Simulation summary

According to r2SCAN, La2Rh2H5 [Imma, orthorhombic] has a La 5d electron count per atom (filled states) of 1.9, a centre of gravity of the occupied La 5d states with respect to the Fermi energy of -3.58 eV, a La 4f electron count per atom (filled states) of 0.2, a centre of gravity of the occupied La 4f states with respect to the Fermi energy of -2.67 eV, a Rh 4d electron count per atom (filled states) of 8.4 and a centre of gravity of the occupied Rh 4d states with respect to the Fermi energy of -2.68 eV.
According to r2SCAN+U+rVV10, MnH2P3O10·2H2O [P2/c, monoclinic] has a Mn 3d electron count per atom (filled states) of 4.8, a band center ε_3d − E_VBM of occupied Mn states of -3.59 eV, a H 1s electron count per atom (filled states) of 0.4, a band center ε_1s − E_VBM of occupied H states of -7.54 eV, a P 3p electron count per atom (filled states) of 1.1 and a band center ε_3p − E_VBM of occupied P states of -6.52 eV.
At the r2SCAN level, LiPdGa [P-3m1, trigonal] shows a Pd 4d electron count per atom (filled states) of 9.4, a centre of gravity of the occupied Pd 4d states with respect to the Fermi energy of -3.45 eV, a Ga 4s electron count per atom (filled states) of 1.2, a centre of gravity of the occupied Ga 4s states with respect to the Fermi energy of -6.76 eV, a Ga 4p electron count per atom (filled states) of 2.3 and a centre of gravity of the occupied Ga 4p states with respect to the Fermi energy of -3.05 eV.
At the r2SCAN+rVV10 level, C15H18N2O3 [P-1, triclinic] shows a C 2p electron count per atom (filled states) of 2.7, a band center ε_2p − E_VBM of occupied C states of -5.37 eV, a H 1s electron count per atom (filled states) of 0.6, a band center ε_1s − E_VBM of occupied H states of -5.57 eV, an O 2p electron count per atom (filled states) of 4.4 and a band center ε_2p − E_VBM of occupied O states of -4.27 eV.
At the r2SCAN level, V2CrIr5 [Pbam] shows a V 3d electron count per atom (filled states) of 3.8, a centre of gravity of the occupied V 3d states with respect to the Fermi energy of -2.66 eV, a Cr 3d electron count per atom (filled states) of 5.0, a centre of gravity of the occupied Cr 3d states with respect to the Fermi energy of -2.26 eV, an Ir 5d electron count per atom (filled states) of 7.9 and a centre of gravity of the occupied Ir 5d states with respect to the Fermi energy of -3.76 eV.
According to r2SCAN+rVV10, Cs3Ce2AcTe6 [C2/m] has a Cs 5p electron count per atom (filled states) of 6.0, a band center ε_5p − E_VBM of occupied Cs states of -9.00 eV, a Ce 5d electron count per atom (filled states) of 1.7, a Ce 4f electron count per atom (filled states) of 1.2, a band center ε_4f − E_VBM of occupied Ce states of -0.14 eV and an Ac 6d electron count per atom (filled states) of 1.8.
According to r2SCAN, TlPb2SbO6 [C2/c, monoclinic] has an O 2p electron count per atom (filled states) of 5.0 and a band center ε_2p − E_VBM of occupied O states of -2.46 eV.
At the r2SCAN+rVV10 level, Ba6AsS4 [Cmcm, orthorhombic] shows a Ba 5p electron count per atom (filled states) of 6.0, a centre of gravity of the occupied Ba 5p states with respect to the Fermi energy of -14.25 eV, an As 4s electron count per atom (filled states) of 1.8, a centre of gravity of the occupied As 4s states with respect to the Fermi energy of -9.75 eV, an As 4p electron count per atom (filled states) of 4.9 and a centre of gravity of the occupied As 4p states with respect to the Fermi energy of -1.79 eV.
According to r2SCAN, In7Sb [Fm-3m] has an In 5s electron count per atom (filled states) of 1.4, a centre of gravity of the occupied In 5s states with respect to the Fermi energy of -4.42 eV, an In 5p electron count per atom (filled states) of 1.6, a centre of gravity of the occupied In 5p states with respect to the Fermi energy of -3.79 eV, a Sb 5s electron count per atom (filled states) of 1.7 and a centre of gravity of the occupied Sb 5s states with respect to the Fermi energy of -8.75 eV.
At the r2SCAN level, Ca2Pd12P7 [P-3] shows a Pd 4d electron count per atom (filled states) of 9.1, a centre of gravity of the occupied Pd 4d states with respect to the Fermi energy of -3.82 eV, a P 3p electron count per atom (filled states) of 3.7 and a centre of gravity of the occupied P 3p states with respect to the Fermi energy of -4.75 eV.
According to r2SCAN, BaZrIr [P4/nmm, tetragonal] has a Ba 5p electron count per atom (filled states) of 6.0, a centre of gravity of the occupied Ba 5p states with respect to the Fermi energy of -14.12 eV, a Zr 4d electron count per atom (filled states) of 3.1, a centre of gravity of the occupied Zr 4d states with respect to the Fermi energy of -2.41 eV, an Ir 5d electron count per atom (filled states) of 8.2 and a centre of gravity of the occupied Ir 5d states with respect to the Fermi energy of -2.78 eV.
According to r2SCAN+rVV10, SnGe5Te7 [Cmc21] has a Te 5s electron count per atom (filled states) of 1.8, a centre of gravity of the occupied Te 5s states with respect to the Fermi energy of -11.16 eV, a Te 5p electron count per atom (filled states) of 4.1 and a centre of gravity of the occupied Te 5p states with respect to the Fermi energy of -2.78 eV.